| Crystal | Space group | Functional | Volume [Å³/atom] |
|---|---|---|---|
| K$_2$O$_6$TiU | No. 225 | r2SCAN meta-GGA | 13.4 |
| CuIn | No. 63 | r2SCAN meta-GGA | 17.4 |
| Ni7AlAs2Te2 | I4/mmm | r2SCAN meta-GGA | 15.2 |
| F$_6$K$_2$RbTl | No. 14 | r2SCAN meta-GGA | 19.3 |
| BaCaMnSe$_3$ | No. 63 | r2SCAN+rVV10 | 27.5 |
| NiScSi$_2$ | No. 71 | r2SCAN meta-GGA | 14.7 |
| CsHg$_4$I | No. 216 | r2SCAN meta-GGA | 36.0 |
| La2MnGe4 | Amm2 | r2SCAN meta-GGA | 22.9 |
| As$_2$CoMn$_2$Rh | No. 6 | r2SCAN meta-GGA | 14.1 |
| CoRh$_2$Sc$_3$ | No. 123 | r2SCAN meta-GGA | 16.2 |
| GaInSSe | No. 164 | r2SCAN+rVV10 | 25.5 |
| C$_{18}$H$_{13}$BrSe | No. 2 | r2SCAN+rVV10 | 10.3 |
| C$_{16}$H$_{18}$Cl$_2$O$_2$Sn | No. 2 | r2SCAN+rVV10 | 10.6 |
| Ag$_2$Cl$_6$HgPd | No. 2 | r2SCAN+rVV10 | 23.6 |
| La$_2$Se$_4$Zn | No. 11 | r2SCAN+rVV10 | 26.3 |
| Br$_6$CaHgU | No. 163 | r2SCAN+rVV10 | 41.0 |
| Cl$_6$CoRbV | No. 5 | r2SCAN+U+rVV10 | 27.4 |
| Ni$_3$O$_{24}$P$_6$Sn$_2$V | No. 146 | r2SCAN+U | 12.0 |
| CaGa$_2$Ir$_3$ | No. 191 | r2SCAN meta-GGA | 17.2 |
| Au$_4$Ba$_2$MgSb$_3$ | No. 115 | r2SCAN+rVV10 | 25.6 |
| Cl$_4$CsMnTl | No. 11 | r2SCAN+U+rVV10 | 30.6 |
| GaIn$_5$Rh$_6$ | No. 65 | r2SCAN meta-GGA | 16.0 |
| PdRhV | No. 107 | r2SCAN meta-GGA | 14.0 |
| Y6C2AsS3 | C2/m | r2SCAN meta-GGA | 20.4 |